[PBE] rhenium iron carbide (Re2Fe21C6) [Fm-3m, no. 225]: net spin moment = 1.2 μB per atom
[SevenNet-0 (machine-learned potential)] barium vanadium oxide (Ba3V2O7) [I4/mmm, no. 139]: elastic stiffness constant C44 = 39.36 GPa, Poisson's ratio νH in the Hill approximation = 0.280, speed of sound (longitudinal, polycrystalline) = 5.078 km s⁻¹, polycrystalline transverse sound velocity = 2.808 km s⁻¹, θD from elastic constants = 380.2 K
[PBE0@PBE] PbGe3Si2N8 [Pm, no. 6]: calculated band-gap energy = 3.1 eV
[MACE-MPA-0 (machine-learned potential)] Sn2Te3S [R-3m] (remark: without LO-TO splitting): ω_max(Γ) = 219 1/cm
[PBE] cobalt nickel silicide (CoNi2Si6) [P-3m1, no. 164]: lattice parameter a = 3.812 Å, c = 9.425 Å, crystallographic density Dx = 4.827 g/cc, average nearest-neighbour interatomic distance = 2.320 Å
[LDA] vanadium hafnium selenide (VHf2Se6) [P-3m1, no. 164]: volume = 21 Å³ per atom
[PBEsol] Hf5SiN8 [R-3m]: calculated minimum direct band gap = 1.170 eV
[SevenNet-l3i5+D3(BJ) (machine-learned potential)] Mg2TiSiO6 [R3]: formation energy per atom = -2.9 eV per atom
[SevenNet-l3i5 (machine-learned potential)] perovskite MgKH3, +1.5% biaxial strain in the (001) plane, other dimensions held: lowest zone-center optical phonon frequency (negative if imaginary) = 158.4 1/cm
[rev-vdW-DF2] GeSb2S2Te2 [R-3m, no. 166]: formation energy per atom = -0.1 eV per atom
[optB88-vdW] Ru2CoSn intermetallic [Pm-3m, no. 221] (remark: doubtful: it includes the strain energy of another functional's geometry): E − E(Fm-3m ordering) = 50.91 meV/atom
[PBEsol] hafnium tungsten molybdenum nitride (HfW3Mo2N6) [P-3m1, no. 164], +2% biaxial strain in the (0001) plane: calculated band-gap energy = 0.0 eV
[PBE] SnGe4Si [P3m1, no. 156], -1.5% biaxial strain in the (11-20) plane: lattice parameter a = 4.108 Å, c = 10.01 Å, crystallographic density Dx = 4.905 g/cc, average nearest-neighbour interatomic distance = 2.470 Å, minimum first-shell coordination distance d_min of Ge = 2.393 Å, distance from germanium to the furthest atom in its first coordination sphere = 2.648 Å
[LDA] hcp Nb [P63/mmc] (remark: without LO-TO splitting): ω_max(Γ) = 246 1/cm
[PBE] manganese oxide (MnO2) [P42nm, no. 102], +1% biaxial strain in the (001) plane: calculated band-gap energy = 0.4 eV; vs experimental value: unstrained MnO2 (β, P42/mnm): band gap = 0.26 eV
[r²SCAN] palladium nickel germanide (PdNiGe2) [P21/m, no. 11]: N(E) within ~0.2 eV of EF = 0.329 states/eV per atom
[r²SCAN] Sc4AlN5 [R-3m]: electron effective mass = 0.30 m₀
[PBE] GaIn3NAs3 [Pm, no. 6] (remark: doubtful): θD from elastic constants = 268.1 K
[LDA] orthorhombic ZnSnN2 [Pna21]: calculated band-gap energy = 0.2 eV
[BLYP] lanthanum titanium iron silicide (LaTiFe4Si4) [C2/m, no. 12], -1.5% uniaxial strain along [010]: N(E) within ~0.2 eV of EF = 0.951 states/eV per atom, spin polarization near the Fermi level = -20.42 %
[PET-OMat-S+D3(BJ) (machine-learned potential)] AlGaNP [P3m1, no. 156], -3% biaxial strain in the (0001) plane (remark: without LO-TO splitting): ω_max(Γ) = 682 1/cm
[PBE+D3(BJ)] 39R-SiC [R3m], +3% biaxial strain in the (11-20) plane: calculated minimum direct band gap = 2.769 eV; vs experimental value: unstrained SiC (3C, F-43m): smallest direct gap = 6.0 eV (298 K)
[PBEsol] ZrP [Fm-3m]: N(E) within ~0.2 eV of EF = 0.457 states/eV per atom, average band velocity magnitude at EF = 7.857 10⁵ m/s, Voigt–Reuss–Hill shear modulus = 85.02 GPa, Hill-averaged Young's modulus = 214.0 GPa, elastic stiffness constant C11 = 376.4 GPa, elastic stiffness constant C12 = 33.44 GPa
[PBEsol] Fe3Co2Pd intermetallic [P-3m1, no. 164]: N(E) within ~0.2 eV of EF = 1.065 states/eV per atom, spin polarization near the Fermi level = -73.88 %, max. atomic spin moment ms = 2.756 μB